Cl at an interstitial site in amorphous In-Ga-Zn oxide (In:Ga:Zn = 3:1:1 at. ratio), site that at charge -1 holds Cl as chloride bridging three In cations at 2.67, 2.85 and 2.90 Å, Fermi energy at the conduction band bottom, half of one Cl2 molecule as reference; HISS (remark: a learned potential made the glass; not checked against measurements; one site in one model); ΔE_f (charge -1): -0.85 eV
SiH2F-SiH3 + HO2⁻ reaction in water (Si–Si bond oxidation, silicon cluster model), 3 more waters included explicitly, 1 mol dm⁻³ etchant, oxidation proceeds stepwise; LC-ωPBE-D3(BJ)/SMD//B3LYP-D4 (remark: this method missed its lab check); ΔG‡ at 25 °C (maximum rise in G from the reactants or any prior minimum): 52.2 kJ mol⁻¹; log10 k (Eyring, per bond, k in s⁻¹, 25 °C, 1 M etchant): 3.6
Ge–Si bond cleavage in GeH(GeH3)2-SiH3 (a cluster model of SiGe) by OH⁻ in aqueous solution, extra explicit H2O: 3, etchant: 1 mol/L, pathway: direct, no adduct; ωB97M-V/C-PCM//B3LYP-D4 (remark: this method missed its lab check; no saddle was found, so a constrained structure stands in for it); relative Gibbs free energy of TS1 (Ge-O bond making, Ge-Si bond breaking, 25 °C, separated reactants = 0): 115.1 kJ mol⁻¹
metathesis reaction TiCl4 + AlH(CH3)2 → TiHCl3 + Al(CH3)2Cl in the gas phase; ωB97X-D3(BJ); ΔS_r(T = 298 K, P = 1 bar): 16.7 J/(mol K); ΔZPE_rxn: 0.9 kJ mol⁻¹
4H-SiC, vacancy-H pair (Vac_Si–H_i), 4H polytype, charge -1, spin 1, on the hexagonal site of Si, about C3v symmetry, nucleus: C with 1 H at 1.10 Å and 3 Si at 1.86 Å, 3.31 Å from the atom with the most spin; hybrid DFT (HSE06); smallest-magnitude principal value of the ¹³C hyperfine tensor: -5.74 MHz; middle principal component of the carbon-13 HFC tensor (ordered by magnitude): -5.74 MHz; ¹³C hyperfine principal value A_zz (largest in magnitude): -6.05 MHz; part of the ¹³C hyperfine constant a_iso due to core-electron spin polarization: -0.50 MHz
the reaction CH3C* → CH2C* + H* on Rh(111); RPBE//rev-vdW-DF2 (remark: not checked against measurements); ΔE_r (each adsorbed species calculated separately): 0.42 eV
low-density amorphous InGaZnO4 (4.75 g/cm³), O atom (neighbours Ga at 1.86 Å (which has 4 O), Ga at 1.86 Å (3 O), In at 2.11 Å (5 O); 2.97 Å from the defect) at interstitial H (charge -1; as H on metal; nearest metals Ga at 1.5 Å and In at 3.3 Å); DFT (r2SCAN) (remark: such values missed their lab check; a learned potential made the glass; usually not the lowest form at this charge); electric quadrupole coupling constant C_Q of the O-17 nucleus: 4.88 MHz; electric field gradient asymmetry parameter: 0.21
gaseous AlH3(SMe2), name: (dimethyl sulfide)trihydridoaluminium; ωB97M-V without VV10//ωB97X-D3(BJ) (remark: not checked against measurements); orientationally averaged static electronic polarizability: 12.1 Å³
Ir (space group Fm-3m), Li on Ir's site; r2SCAN + defect scattering theory (remark: spin-orbit coupling would change it); residual resistivity increase per at.% of defects, dilute limit: 4.03 μΩ cm per at.%
gas-phase electron-impact dissociative ionization e + RhCl(PF3) → Rh(PF3)⁺ + Cl + 2e; r2SCAN-D4//ωB97X-D3(BJ) (remark: not checked against measurements; a ground state's spin is unsure); reaction threshold energy from thermochemistry at 0 K: 11.16 eV
Ca3Hf2O7 in the Ruddlesden-Popper structure, (001) film at 0% biaxial strain, space group Cmc21; DFT (PBEsol) (remark: not checked against measurements); strain energy relative to the unstrained cell: 27.0 meV per formula unit; average biaxial stress (+ tensile, − compressive): -0.1 GPa
Cu/Cu(111), single adatom at a B-type step with alternating Cu and Al edge atoms; transition-state theory on r2SCAN+rVV10 (remark: this method missed its lab check on barriers; the added element's arrangement is assumed; the prefactor is assumed, and may be tenfold off); k_ex,down per path (T = 25 °C): 3.9e+10 s⁻¹; k_ex,down per path (T = 100 °C): 8.6e+10 s⁻¹
isolated neutral K–Xe diatomic system, lowest-energy electronic solution found, vs. two non-interacting atoms; scalar-relativistic CCSD(T) (remark: not checked against measurements); interatomic potential at 0.4 Å: 3272.7 eV; interatomic potential at 0.45 Å: 2391.3 eV; interatomic potential at 0.5 Å: 1798.6 eV; interatomic potential at 0.6 Å: 1040.8 eV; interatomic potential at 0.7 Å: 631.8 eV; interatomic potential at 0.8 Å: 411.8 eV
amorphous SiOCN with 11 at.% H (Si40O40N18C10H14 model), reaction Si-N + HCl → Si-Cl + H-N of one molecule with one Si-N bond, one bond picked for low TS energy, r = 1.69 Å, attacked Si coordination: 2 O + 2 N, leaving N coordination: 1 H + 2 Si (117°, 135° to the bond); rev-vdW-DF2 on r2SCAN+rVV10 geometries (remark: the same calculation in r2SCAN+rVV10 missed its lab check on reaction energies; the glass is a bond-switching model; the attacked bond doesn't fully break); ΔE_rxn (vs. free molecule + empty glass, negative = favourable): -0.38 eV
H/Si(110) at a coverage of one H on every top-layer Si atom, etch step (*Si)(*SiH)SiCl2 + Cl2(g) → (*SiH)SiCl3 + *SiCl (Cl2 breaking the Si-Si back bond; once the site has reacted with 1 HCl), 1.25 nm² supercell; HSE06-D3(BJ)//r2SCAN+rVV10 (remark: r2SCAN+rVV10 missed its lab check on barriers; a lower path may exist); activation energy E_a with respect to the adsorbed reactant state: 1.29 eV; ΔE‡ measured from the separated reactants: 1.04 eV; energy barrier for the reverse reaction: 5.15 eV; effective barrier (largest energy rise from an earlier to a later state along the pathway): 1.29 eV
amorphous Si2N2O substrate exposing 1.7 NH2, 3.4 OH and 3.4 NH sites per square nanometer, reaction O-H* + HfCp(NMe2)3 → O-Hf(NMe2)3* + CpH (HfCp(NMe2)3 = (cyclopentadienyl)tris(dimethylamido)hafnium), 1.18 nm² surface unit cell; HSE06-D3(BJ)//r2SCAN+rVV10 (remark: r2SCAN+rVV10 missed its lab check on barriers; its edge-sharing tetrahedra may be unusually reactive; one patch of a glass that a learned potential made; the slab has a lower form); reaction barrier from the adsorbed state: 0.99 eV; transition-state energy referenced to the reactants at infinite separation: -0.07 eV
surface reaction SiHCH2CHCH2* → SiCH2CHCH2* + H* on the Ni-terminated δ-Ni2Si(100) surface (axes b < a < c); harmonic transition-state theory on r2SCAN+rVV10//rev-vdW-DF2 (remark: the same calculation in rev-vdW-DF2 missed its lab check on barriers); decadic logarithm of the forward rate coefficient in s⁻¹ at 200 °C: 11.0; decadic logarithm of the forward rate coefficient in s⁻¹ at 300 °C: 11.5; decadic logarithm of the forward rate coefficient in s⁻¹ at 400 °C: 11.9; log10(k_rev/s⁻¹) at 300 °C, per site at unit coverages: 9.8
NiAl(110) with 6.5 chlorine atoms per square nanometre on the terrace, etch step *NiCl + *Cl → NiCl2(g) (the Ni is an adatom, and takes Cl from the terrace), surface unit cell of 0.92 nm²; r2SCAN+rVV10 (remark: not checked against measurements); E_act: 0.22 eV
amorphous In-Ga-Zn oxide (In:Ga:Zn = 2:1:1), O atom (bonded to 3 In; 2.94 Å from the defect) at an O vacancy holding two H (charge +2; as one H on metal and a hydroxyl; the missing O was bonded to 3 In; nearest metals In at 1.9 Å, In at 2.1 Å, In at 2.3 Å, In at 3.1 Å and Ga at 3.3 Å); DFT (r2SCAN) (remark: such values missed their lab check; a learned potential made the glass); electric quadrupole coupling constant C_Q of the O-17 nucleus: 5.38 MHz; electric field gradient asymmetry parameter: 0.40
borophosphosilicate glass (Si28B6P4O75, B:P:Si = 3:2:14), one HF molecule, at the minimum-energy site of one simulation cell, centre 2.52 Å from the closest atom of the guest-free glass, closest contact H···O = 1.61 Å; rev-vdW-DF2 on r2SCAN+rVV10 geometries (remark: not checked against measurements; the glass is a bond-switching model; for the intact gas, which may also react with the glass); solution energy (relative to the free gas, negative if bound): -0.61 eV
a free-standing (101) film of 3 cation layers cut from rutile (P42/mnm) GeO2, bare; LDA on r2SCAN+rVV10 geometries (remark: not checked against measurements; it may have no barrier to the lower form; only metastable); γ_surf (mean of both faces): 1.96 J/m^2; relative energy E_rel (bulk P42/mnm rutile = 0): 944.0 meV per cation; magnitude of the vacuum potential step across the slab: 0.00 eV
RuAl(110) (clean surface), surface Ru atom (bonded to 6 Al and 4 Ru, and to F of the adsorbate; 0.1 Å above the adsorbate-free surface's top heavy atom; one of 3 alike) beside reacted WF6 (split into F4W (on Al and Ru) and 2 × F (on Al and Ru)), θ = 1.00 nm⁻²; r2SCAN on r2SCAN+rVV10 geometries (remark: other products may be lower); ground-state partial charge on Ru from Bader analysis: -1.58 e; Bader charge on Ru in the core-hole state, including the charge of the hole: -1.42 e; range (max − min) of Ru 3d5/2 shifts over like atoms in the initial-state approximation: 0.21 eV
Si-O bond breaking by HF(aq) in SiO2 modeled as a Si(OH)3-OSi(OSiH3)3 cluster, 3 additional explicit waters, etchant concentration 1 mol/L, associative mechanism, alternative to the lowest-energy path located; LC-ωPBE-D3(BJ)/SMD//B3LYP-D4 (remark: this method missed its lab check); ΔG‡ at 25 °C (maximum rise in G from the reactants or any prior minimum): 63.8 kJ mol⁻¹
gas-phase dissociative ionization e⁻ + HfCl2(NMe2)2 → HfCl2(NMe2)⁺ + NMe2 + 2 e⁻; PBE0-D3(BJ)//ωB97X-D3(BJ) (remark: not checked against measurements); reaction threshold energy from thermochemistry at 0 K: 10.81 eV